First-principles data

| crystal | space group | theory | average volume per atom [A^3/atom] |
|---|---|---|---|
| RaB2S4 | I422, #97 | r²SCAN+rVV10 | 22.3 |
| CsSiCl3 | R3m, #160 | r²SCAN+rVV10 | 31.2 |
| KCuAl2SeS3 | Ama2, #40 | r²SCAN+rVV10 | 23.7 |
| NiSiP4 | P2/m, #10 | r2SCAN | 15.0 |